Task: estimate the DFT (r2SCAN) result for the (110) surface of Ag2In3 (C2/m) (9.0 Å film) (remark: doubtful).
Answer: density of states N(E) averaged over approximately E_F ± 0.2 eV 0.331 states/eV per atom